First-principles data

Q: What does hybrid DFT (HSE06) give for the (v_Si–C_Si) defect complex in 4H-SiC (4H polytype, charge -1, spin 3/2, on the hexagonal site of Si and the quasi-cubic site of Si, about Cs symmetry, nucleus: C with 4 C at 1.57 to 1.69 Å, part of the defect, 1.57 Å from the atom with the most spin)?
A: The isotropic ¹³C hyperfine coupling constant is -9.90 MHz, the axial component b of the carbon-13 hyperfine tensor (A∥ = a + 2b) is 0.35 MHz, the N↑ − N↓ in the atom's Voronoi cell is -0.012 electrons, the s-projected spin magnetization within the atom's PAW sphere is -0.005 electrons and the net p-electron spin within the atom's projector augmented-wave sphere is -0.020 electrons.